First-principles data

SrMoO4 (space group C2/m) by r2SCAN meta-GGA → hole effective mass along the b axis 9.2 m₀, hole eff. mass (a direction) 26 m₀
RbTl2AsBr6 (space group R-3) by r2SCAN+rVV10 → effective hole mass parallel to the ab plane 5.1 m₀, hole eff. mass (c direction) 2.4 m₀